Crystal	Space group	System	Theory	Mean atomic volume [Å3/atom]
MoCuAl	Imma, no. 74	at p = 12 GPa	PBEsol	14
In2Ga3Al3N8	Pm	Pm order with 53% unlike pairs	r2SCAN	12